First-principles data

- amorphous HfO2 with 6.7 F per nm², surface Hf atom (bonded to 3 O and 3 F, and to O of the adsorbate; 2.6 Å below the adsorbate-free surface's top heavy atom) beside intact adsorbed HCOOH, coverage 0.84 per nm²: r²SCAN ΔSCF on r²SCAN+rVV10 geometries (remark: its lab check passed, but had no case like this; one small patch, and a learned potential made the glass; the surface is metastable, as it has a lower form; its calibration, in a metal, may not carry over; at best metastable, as a reacted form is lower; a bond of the surface opens; less sure for a transition metal in a compound) EB(Hf 4f7/2) (adsorbate-free surface E_vac = 0, calibrated to one experimental line) 22.53 eV